{"compound": "MnIrO6", "space_group": "C2, No. 5", "method": "r²SCAN+rVV10", "electron effective mass m_e* along the a direction [m_0]": 1.8, "electron effective mass along b [m_0]": 2.0}
{"compound": "KMoSbO6", "space_group": "Ima2, No. 46", "method": "r2SCAN meta-GGA", "m_e* along c [m_0]": 3.0, "electron effective mass m_e* along the a direction [m_0]": 14, "electron effective mass along b [m_0]": 21}
{"compound": "SrCrSn(PO4)3", "space_group": "R-3, No. 148", "method": "r²SCAN+U", "conduction-band effective mass parallel to the ab plane [m_0]": 2.8, "m_e* along c [m_0]": 2.0}
{"compound": "ordered Rb0.5Li0.5TlCl4", "space_group": "R32, No. 155", "method": "r²SCAN+rVV10", "conduction-band effective mass parallel to the ab plane [m_0]": 0.63, "m_e* along c [m_0]": 1.1}
{"compound": "Sr6Ni5O15", "space_group": "R32, No. 155", "method": "r²SCAN+U", "conduction-band effective mass parallel to the ab plane [m_0]": 8.6, "m_e* along c [m_0]": 2.7}
{"compound": "YPO4·2H2O", "space_group": "C2/c", "method": "r²SCAN+rVV10", "electron effective mass at 5° from c* [m_0]": 0.53, "electron effective mass m_e* at 5° from a [m_0]": 0.57, "electron effective mass along b [m_0]": 0.61}
{"compound": "ordered Na2Cd0.5Zn0.5Si2O6", "space_group": "C2, No. 5", "method": "r2SCAN meta-GGA", "electron effective mass along b [m_0]": 0.50, "electron effective mass m_e* at 3° from a [m_0]": 0.53, "electron effective mass at 3° from c* [m_0]": 0.59}
{"compound": "C7H6AgF3N4O3S", "space_group": "P2_1, No. 4", "method": "r²SCAN+rVV10", "m_e* along c [m_0]": 1.1, "electron effective mass along b [m_0]": 2.6, "electron effective mass m_e* along the a direction [m_0]": 20}
{"compound": "CaScMo2O8", "space_group": "I-4", "method": "r²SCAN+U", "conduction-band effective mass parallel to the ab plane [m_0]": 3.0, "m_e* along c [m_0]": 36}
{"compound": "PbV2(P2O7)2", "space_group": "P-1", "method": "r²SCAN+U", "effective electron mass at 9° to the [01−1] direction [m_0]": 8.6, "effective mass of electrons at an angle of 9° to the normal of the (100) plane [m_0]": 31}
{"compound": "Ag3CuIn4Te8", "space_group": "P-4, No. 81", "method": "r²SCAN+rVV10", "conduction-band effective mass parallel to the ab plane [m_0]": 0.070, "m_e* along c [m_0]": 0.071}
{"compound": "monoclinic Li2SO4", "method": "r2SCAN meta-GGA", "electron effective mass m_e* at 9° from a [m_0]": 0.63, "electron effective mass along b [m_0]": 0.64, "electron effective mass at 9° from c* [m_0]": 0.66}
{"compound": "CeMo2SbO9", "space_group": "C2/c", "method": "r²SCAN+U", "electron effective mass at 7° from c* [m_0]": 3.3, "electron effective mass m_e* at 7° from a [m_0]": 3.5, "electron effective mass along b [m_0]": 7.0}
{"compound": "Sr3BiMn2Ti2O12", "space_group": "C2/m", "method": "r²SCAN+U", "effective electron mass at 3° to the [10−1] direction [m_0]": 1.3, "electron effective mass along b [m_0]": 4.7, "effective electron mass at 3° to the [101] direction [m_0]": 7.5}
{"compound": "FrMgAlF6", "space_group": "Imma", "method": "r2SCAN meta-GGA", "electron effective mass along b [m_0]": 0.44, "electron effective mass m_e* along the a direction [m_0]": 0.45, "m_e* along c [m_0]": 0.45}
{"compound": "Rb2LiCoO4", "space_group": "Fddd, No. 70", "method": "r²SCAN+U", "electron effective mass along b [m_0]": 9.2, "electron effective mass m_e* along the a direction [m_0]": 15}